Calculated properties

When the reaction OH* + Hhfac → hfac* + H2O (Hhfac = hexafluoroacetylacetone (enol)) on amorphous HfO2 surface with an OH density of 6.7 nm⁻² (1.19 nm² cell, gas at 10 Pa) is calculated with transition-state theory on HSE06-D3(BJ)//r2SCAN+rVV10 (remark: not checked against measurements; one patch of a glass that a learned potential made; other bonds change too), the decadic logarithm of the rate constant for release of the gaseous product from the surface in s⁻¹ at 250 °C is 0.2.